Task: estimate the r2SCAN+rVV10 result for CaMg3Bi3 in R-3.
Answer: resistivity–mean free path product along the worst axis 38.0 ×10⁻¹⁶ Ω m²

Task: estimate the DFT-r2SCAN result for MgRh3B in P63/mmc.
Answer: resistivity–mean free path product along the worst axis 11.3 ×10⁻¹⁶ Ω m²

Task: estimate the DFT-r2SCAN result for Ti4CP2 in Pbam.
Answer: resistivity–mean free path product along the worst axis 25.3 ×10⁻¹⁶ Ω m²

Q: What does DFT-r2SCAN give for Ni3IrCu2 in Fddd?
A: The resistivity–mean free path product along the worst axis is 14.6 ×10⁻¹⁶ Ω m² and the degree of transport spin polarisation is 62 %.